Si2Cl6 adsorbed on Si-terminated ZrSi2(021) (axes c < a < b)
functional: r2SCAN+rVV10//rev-vdW-DF2
remark: the same calculation in rev-vdW-DF2 missed its lab check
adsorption energy (negative if bound): -0.54 eV
formation energy (against HCl(g), SiH4(g) and H2(g)): -5.46 eV

cyclo[CH₂CH₂CHCHCH] adsorbate on the Si-terminated PtSi(011) facet (axes b < a < c)
functional: optB88-vdW//rev-vdW-DF2
remark: the same calculation in rev-vdW-DF2 missed its lab check
formation energy (against CH4(g) and H2(g)): 3.59 eV

am-InGaZnO₄, In atom (bonded to 5 O; to 6 O without the defect; 2.20 Å from the defect) at an O vacancy (charge +2; the missing O was bonded to 1 In and 3 Zn; nearest metals Zn at 2.2 Å, In at 2.2 Å, Zn at 2.4 Å, Zn at 2.5 Å and Zn at 3.3 Å)
functional: HSE06 on r2SCAN geometries
remark: such values missed their lab check, which had only other elements; a learned potential made the glass; the sign means little, as η is near 1
quadrupole coupling C_Q of ¹¹⁵In: 154 MHz

α-cristobalite SiO2(101) with 4.9 single silanols per nm², C atom (in C4H11O3Si; bonded to 3 H and C; one of 2 alike) of the adsorbed product of the step O-Si(OEt)3* + H2O → O-Si(OH)(OEt)2* + EtOH (earlier: Si(OEt)4 binds at O-H and loses OEt as EtOH), coverage 0.61 per nm²
functional: r2SCAN ΔSCF on r2SCAN+rVV10 geometries
remark: its lab check passed, but had no case like this; the product may have lower forms
core-level C 1s binding energy (from the vacuum level of the adsorbate-free surface, calibrated to one measured line): 290.22 eV

unimolecular decomposition of the free TaO₂(OH) cation to O + TaO(OH)⁺
functional: ωB97M-V//ωB97X-D3(BJ)
remark: not checked against measurements
dissociation energy at 0 K: 4.25 eV

gaseous RuO2, name: ruthenium dioxide
functional: ωB97X-D3(BJ)
Ru-O distance (center to ligand): 1.655 Å
O-Ru-O angle: 154 degrees

cubic zinc sulfide (space group F4̄3m), 1/2[11̄0](111) slip, shuffle set, εxx = εyy = +2% with x and y in the slip plane
functional: LDA on r2SCAN geometries
remark: not checked against measurements
unstable stacking fault energy (also relaxed sideways): 899 mJ/m²

amorphous Al₂O₃ with 7.2 OH groups/nm², surface O atom (bonded to 2 Al, and to Ti of the adsorbate; accepting an H bond from O; 2.4 Å below the adsorbate-free surface's top heavy atom) beside intact adsorbed TiCl4, adsorbed at a surface density of 0.90 × 10¹⁴ per cm²
functional: r2SCAN+rVV10
remark: one small patch, and a learned potential made the glass; the surface is metastable, as it has a lower form
bond length O-Al: 1.78 Å
bond length O-Ti (to the adsorbate): 2.45 Å
hydrogen-bond length from H to its acceptor (accepted from O): 1.53 Å

gaseous TiCp(NH2), name: amido(cyclopentadienyl)titanium
functional: PBE0-D3(BJ)//ωB97X-D3(BJ)
remark: the singlet is spin-contaminated, so the true gap is probably about twice this
electronic energy of the singlet relative to the triplet: 0.32 eV

aqueous [Ni(C6H5O3)(H2O)4]⁺, octahedral, triplet, ligand bound by 1 carbonyl O and 1 phenolic O; ligand, in any protonation state: maltolate
functional: B3LYP-D4/C-PCM with no outer waters
bond length from Ni to the ligand's phenolic O: 2.015 Å
bond length from Ni to the ligand's carbonyl O: 2.047 Å
shortest bond length from Ni to water: 2.105 Å
longest bond length from Ni to water: 2.125 Å

CF on the Si(100)-(2×1):Cl surface, one Cl on every dimer atom, coverage 0.85 per nm², reacted: its C on 2 Si, inserted into a surface bond, and in the surface 1 Si-Si bond opened
functional: HSE06-D3//r2SCAN+rVV10
remark: not checked against measurements; other products may be lower
reactive adsorption energy from the gas (negative if exothermic): -3.20 eV

adsorbate-free Mo(110), C atom (in C4H10Ga; bonded to 2 H, C and Ga, and to Mo of the surface) of reacted GaEt3 (split into C4H10Ga (on Mo) and C2H5 (on Mo)), adsorbed at a surface density of 0.89 × 10¹⁴ per cm²
functional: r2SCAN ΔSCF on r2SCAN+rVV10 geometries
remark: its lab check passed, but had no case like this; other products may be lower
core-level C 1s binding energy (from the Fermi level, calibrated to one measured line): 283.70 eV

gaseous [(LiI)2]⁺, doublet, rearranged, cation of: lithium iodide dimer
functional: ωB97X-D3(BJ)
zero-point energy: 0.094 eV

amorphous GaZnO_x (Ga/Zn = 1/5), O atom (bonded to 1 Ga and 2 Zn; 3.16 Å from the defect) at an O vacancy holding one H (charge -1; as H on metal; the missing O was bonded to 4 Zn; nearest metals Zn at 1.8 Å, Zn at 1.8 Å, Zn at 2.2 Å, Zn at 2.7 Å and Zn at 3.3 Å)
functional: r²SCAN
remark: not checked against measurements; a learned potential made the glass; metals trap two of the electrons, and in HSE06 such forms are almost never as stable as charge +1; without the cell's charged background, about 0.2 eV higher per unit of positive charge; with the core hole its sign may differ
initial-state O 1s binding-energy shift (relative to its element's mean in the defect-free film): 0.19 eV
initial-state O 1s binding-energy shift (relative to the same atom without the defect): 0.30 eV

bixbyite indium oxide (space group Ia3̄), vacant In site, charge 0, spin 1/2, on the In site with 6 O at a mean 2.19 Å, about C2 symmetry, nucleus: In with 6 O at 2.11 to 2.22 Å, 4.83 Å from the atom with the most spin, mean of 2 alike
functional: DD-PBE0 on HSE06 geometries
quadrupole coupling eQVzz/h of ¹¹⁵In: -116 MHz
net spin on the atom (in its Voronoi cell): 0.001 electrons

AlH(CH₃)₂ on Al-terminated Al₃Ta(110)
functional: optB88-vdW//rev-vdW-DF2
remark: the same calculation in rev-vdW-DF2 missed its lab check on binding energies
harmonic free energy of adsorption at 10 Pa (200 °C): -0.23 eV
harmonic free energy of adsorption at 10 Pa (300 °C): 0.05 eV
harmonic free energy of adsorption at 10 Pa (400 °C): 0.33 eV

wurtzite BeO (space group P63mc), Sb on Be's site, charge +1, no free-carrier scattering, averaged over directions
functional: PBEsol (partly with r2SCAN force constants) + T-matrix and Boltzmann transport
remark: the same calculation in r2SCAN missed its lab check on dopants that give free carriers; the defect's scattering is probably a little low
threshold defect concentration (lowering the lattice thermal conductivity at 300 K by 10%): 3.4e+18 cm⁻³
threshold defect concentration (lowering the lattice thermal conductivity at 300 K by 50%): 4.1e+19 cm⁻³

amorphous oxide with a metal composition of In:Ga:Zn = 3:2:1, In atom (with a share of the trapped electrons; neighbours O at 2.21, 2.25, 2.33 and 2.35 Å; nearest metal Ga at 3.17 Å; 1.75 Å from the defect) at an O vacancy (charge 0; the missing O was bonded to 2 In and 1 Ga; nearest metals In at 1.8 Å, In at 2.3 Å, Ga at 2.6 Å, Ga at 3.0 Å and Ga at 3.3 Å)
functional: HSE06 on r2SCAN geometries
remark: such values missed their lab check, which had only other elements; a learned potential made the glass; it may ionize in a larger cell
quadrupole coupling C_Q of ¹¹⁵In: -194 MHz
field-gradient asymmetry η: 0.65

cubic gold (space group Fm3̄m), suspended 1.33 nm diameter [110]-oriented nanowire, 23-atom repeat unit, axial transport at 300 K
functional: RPBE on rescaled r2SCAN geometries
remark: not checked against measurements
ballistic conductance: 16.9 G₀
ballistic conductance per cross-sectional area: 0.913 ×10¹⁵ S/m²
ratio to the bulk's ballistic conductance per area: 1.05
ratio to the bulk's conductivity (at the same constant relaxation time): 1.02

CsCl-type NiAl Σ3 (111)[11̄0] symmetric tilt boundary with Cu replacing Al, with 3.52 solute atoms per square nanometre
functional: r2SCAN + Landauer transport
remark: this method missed its lab check on pure metals' clean boundaries; the solute hardly binds there; the solute's site lies off the boundary plane; may not be converged
specific resistance added to the clean boundary's: 0.196 fΩ m²
specific resistance: 0.896 fΩ m²
mean electron reflection probability: 49.2 %
Landauer conductance per area: 0.5493 ×10¹⁵ S/m²

Si(NH₂)₃(NHSiF₃) + H₂O → SiF₃(NH₂) + Si(OH)(NH₂)₃ (in water), solutes in molecular (undissociated) form, 1 M in pure water, implicit solvation only
functional: PBE0-D3(BJ)/SMD//B3LYP-D4
remark: checked against only a few measurements
Gibbs energy of reaction at 25 °C: -36.0 kJ/mol

Fe-doped polar orthorhombic Hf₀.₅Zr₀.₅O₂ (Pca2₁) with Fe on 18.8% of cation sites and charge-compensating vacancies on 4.69% of O sites, zero stress, one Hf₁₃Zr₁₃Fe₆O₆₁ special quasirandom structure (SQS)
functional: r2SCAN+rVV10
volume per cation site: 32.90 Å³
mean polar displacement of the anions from their fluorite sites: 0.248 Å
net spin moment of the cell (from a start with parallel spins): 30 μB

amorphous InZnO_x (In/Zn = 1/2), In atom (bonded to 6 O; 3.90 Å from the defect) at an O vacancy holding one H (charge +1; as H on metal; the missing O was bonded to 1 In and 2 Zn; nearest metals Zn at 1.9 Å, In at 2.0 Å, Zn at 2.0 Å, In at 3.2 Å and Zn at 3.3 Å)
functional: LAK on r2SCAN geometries
remark: such values missed their lab check, which had only other elements; a learned potential made the glass
quadrupole coupling C_Q of ¹¹⁵In: -119 MHz

fcc Cu Σ13 (320)[001] symmetric tilt grain boundary containing Ti, one segregated atom for every 0.69 nm² of boundary
functional: r²SCAN
remark: only its sign was checked against measurements
Rice-Wang change in the work of separation per solute atom (negative if embrittling) (solute left where the cleavage finds it): 0.78 eV
change in the work of separation per area (solute left where the cleavage finds it): 0.18 J/m²

the gas-phase dissociation SeH(iPr)⁺ → Se(iPr)⁺ + H
functional: ωB97M-V//ωB97X-D3(BJ)
remark: not checked against measurements
dissociation energy at 0 K: 3.11 eV

N dangling bond (backed by two Si) near the interface of SiO2 on Si3N4 (model 2), 1.2 Å into the amorphous Si3N4 from interface 2, Fermi level at the VBM of amorphous Si3N4, against H2 molecules
functional: HISS
remark: one site in one model; not checked against measurements
formation energy from the H-passivated site (charge +1): 2.45 eV
formation energy from the H-passivated site (charge 0): 2.92 eV
formation energy from the H-passivated site (charge -1): 5.05 eV

halite-type Ga₀.₇₅Sc₀.₂₅N with aluminum replacing 50% of the host cations, zero stress, one Al₂₄Sc₁₂Ga₁₂N₄₈ special quasirandom structure (SQS)
functional: r2SCAN+rVV10
lattice constant a: 4.211 Å

wurtzite aluminum nitride, substitutional Re on the Al site, uncharged defects at 1E20/cm3, mean over crystal directions
functional: PBEsol (partly with r2SCAN force constants) + T-matrix and Boltzmann transport
remark: the same calculation in r2SCAN missed its lab check
lattice thermal conductivity at 200 K: 113 W/(m K)
lattice thermal conductivity at 400 K: 76.4 W/(m K)
lattice thermal conductivity at 600 K: 58.0 W/(m K)

substitutional W on the Ru site in amorphous Ru₅₀Zr₅₀, unweighted average over sites
functional: r²SCAN
remark: not checked against measurements; a learned potential made the glass
substitution energy (against bulk W and bulk Ru): 1.46 eV

cubic carbon (space group Fd3̄m), Fe interstitial, charge q = 0, 2S = 2
functional: r2SCAN + T-matrix and Boltzmann transport
remark: this method missed its lab check; leaves out scattering by the defect's spin or reorientation
threshold defect concentration (lowering the lattice thermal conductivity at 300 K by 10%): 8.8e+17 cm⁻³
threshold defect concentration (lowering the lattice thermal conductivity at 300 K by 50%): 1.1e+19 cm⁻³

monoclinic hafnium oxide (space group P2₁/c), H–Ti complex (Hᵢ–Ti(Hf)), charge 0, spin 1/2, about C1 symmetry, nucleus: Hf with 7 O at 2.06 to 2.25 Å, 3.32 Å from the atom with the most spin
functional: DD-PBE0 on HSE06 geometries
net spin on the atom (in its Voronoi cell): 0.003 electrons

amorphous InGaO_x (In/Ga = 3/1), O atom (bonded to 3 In and 1 Ga; 3.95 Å from the defect) at interstitial H (charge +1; as a hydroxyl; nearest metals In at 2.5 Å, In at 2.7 Å, In at 2.7 Å, Ga at 2.8 Å and Ga at 2.9 Å)
functional: HSE06 on r2SCAN geometries
remark: such values missed their lab check; a learned potential made the glass; includes a lasting rearrangement of the glass
quadrupole coupling C_Q of ¹⁷O: -3.04 MHz